Task: estimate the r2SCAN+rVV10 result for one Co atom on free-standing monolayer 1H-WS2 with two neighbouring S vacancies in the upper face (remark: this method missed its lab check).
Answer: binding energy at the most stable site, relative to the free atom (positive = bound) 3.79 eV, energy at the penetration transition state, referenced to the free atom -0.45 eV, energy of the Co atom at its global minimum site, bulk Co as reference 1.11 eV, energy relative to bulk Co at the transition state for passing through 4.44 eV, energy relative to an adatom on the pristine sheet at its deepest site -1.64 eV and saddle-point energy for permeation through the sheet, relative to an adatom on the pristine sheet 1.69 eV

Q: What does LC-ωPBE + transition-state theory with a kT/h prefactor give for a Si dangling bond (backed by two Si and one Ge, a model of the Pb1 centre) near the interface of SiO2/Si0.75Ge0.25(001) strained to Si (1.0 Å into the Si0.75Ge0.25 from interface 1, total charge 0, reaction: Si• + HF → Si-F + H) (remark: one path at one site in one model; a route with other bond changes is lower; an end point may not be fully relaxed; more than one step, with one saddle converged; not checked against measurements)?
A: The log10 of the backward rate constant in s⁻¹, including ZPE correction, at 125 °C is -8.2 and the log10 of the backward rate constant in s⁻¹, including ZPE correction, at 400 °C is 0.6.

Q: What does rev-vdW-DF2 give for the surface reaction SiH2I2(ads) → SiH2I(ads) + I(ads) on Ni/Si-terminated NiSi(111) with 2.6 Si adatoms per nm² (cell cross-section 1.16 nm^2) (remark: this method missed its lab check on clean surfaces' barriers)?
A: The activation barrier relative to the adsorbed reactant is 0.42 eV, the activation energy of the reverse reaction from the separately adsorbed products is 1.33 eV and the E_TS relative to the gas-phase reactant is -0.19 eV.

Task: estimate the harmonic transition-state theory on rev-vdW-DF2 result for the reaction CH2NH* → CH2* + NH* on Si-terminated IrSi(011) (axes b < a < c) (remark: this method missed its lab check on barriers).
Answer: log10(k_1/s⁻¹), forward step, T = 200 °C -3.2, log10(k_1/s⁻¹), forward step, T = 300 °C -0.2, log10(k_1/s⁻¹), forward step, T = 400 °C 1.9, common logarithm of the rate constant of the back reaction in s⁻¹ per site, at 300 °C and unit coverages 3.4 and log10 of the probability of reaction per surface impingement from the gas at 300 °C -4.1

Q: What does HSE06 give for a lithium substitutional on aluminum in wurtzite AlN (P63mc) (ground-state configuration in each charge state) (remark: not checked against measurements)?
A: The lowest principal value of the force dipole tensor at defect charge q = 0 (positive when it dilates the crystal) is 3.6 eV, the middle principal value of the elastic dipole tensor P_ij at q = 0 (positive = expands the crystal) is 5.5 eV and the maximum eigenvalue of the elastic dipole tensor P_ij for q = 0 (positive = expansive) is 8.7 eV.

Task: estimate the HISS result for O vacancy close to the Si(001)/Si2N2O interface (site in the amorphous Si2N2O film, 2.8 Å off interface 2, CN = 2 (Si)) (remark: one site in one model; shallow levels aren't counted).
Answer: stable charge state at the Si VBM 2 e and thermodynamically stable charge state for E_F at the Si CBM 0.00 e

Q: What does r2SCAN on HSE06 geometries give for a copper substitutional on gallium in monoclinic Ga2O3 (charge -1, spin 1/2, on the Ga site with 6 O at a mean 2.00 Å, about C1 symmetry, nucleus: O with 2 Ga at 1.80 to 1.88 Å and 1 Cu at 2.08 Å, 2.08 Å from the atom with the most spin)?
A: The C_Q(¹⁷O) is -4.46 MHz and the spin density integrated over the atom's Voronoi cell is 0.025 electrons.

Task: estimate the r²SCAN result for the carbon interstitial in m-ZrO2 (defect charge of +4) (remark: such values missed their lab check).
Answer: initial-state O 1s core-level shift ΔE_B with respect to the perfect crystal for the atom at 3.1 Å from the defect centre 0.77 eV, initial-state ΔE_B(O 1s), defective minus perfect crystal, for a single atom 3.2 Å from the defect centre (lower signed value of 2 site types there) 0.87 eV, initial-state O 1s core-level shift (CLS, binding-energy scale) from pristine bulk for one atom in the shell 3.2 Å from the defect center, higher in value of the shell's 2 site classes 0.97 eV, initial-state ΔE_B(O 1s), defective minus perfect crystal, for a single atom 3.3 Å from the defect centre (lower signed value of 2 site types there) 0.81 eV, initial-state O 1s core-level shift (CLS, binding-energy scale) from pristine bulk for one atom in the shell 3.3 Å from the defect center, higher in value of the shell's 2 site classes 0.91 eV and initial-state O 1s core-level shift ΔE_B with respect to the perfect crystal for the atom at 3.8 Å from the defect centre 0.98 eV

Task: estimate the DD-PBE0 on r2SCAN geometries result for an extra Ru atom in amorphous Nb2O5 (charge +4, Fermi level at mid-gap, mean over cells' lowest sites) (remark: not checked against measurements; a learned potential made the glass; the glass settled further in some cells).
Answer: solution energy referenced to the isolated Ru atom -6.38 eV

Task: estimate the r2SCAN+rVV10 result for SiMe3Cl adsorbed on fluorinated wurtzite ZnO(10-10), with 11.9 F per nm² (molecular adsorbate, areal density 0.75 nm⁻²) (remark: the surface is metastable, as it has a lower form; at best metastable, as a reacted form is lower in r2SCAN+rVV10; a bond of the surface opens).
Answer: net charge of the adsorbed species by Bader partitioning 0.14 e and ΔE_vac on adsorption -1.29 eV

Task: estimate the PBE0-D3(BJ)//ωB97X-D3(BJ) result for the reaction AlCl(NCO)(g) + e⁻ → AlCl(g) + NCO⁻(g) (remark: not checked against measurements).
Answer: thermochemical threshold E_th(0 K) -0.16 eV

Task: estimate the HSE06 result for an oxygen substitutional on fluorine in Ca1 F2 (Fm-3m) (ground-state configuration in each charge state) (remark: the supercell may bias an open shell's anisotropy; not checked against measurements).
Answer: lower bound over defect orientations of the formation energy change per unit tensile biaxial strain in the (001) plane, defect charge 0 -60 meV/%, maximum dE_f/dε over defect orientations for biaxial tensile strain in the (001) plane, charge state 0 3 meV/%, rate of change of the formation energy with uniaxial-stress tensile strain along [110], q = 0, lowest value over orientations -16 meV/% and strain sensitivity of the defect formation energy under [110] uniaxial tensile stress, signed maximum over orientations (q = 0) 1 meV/%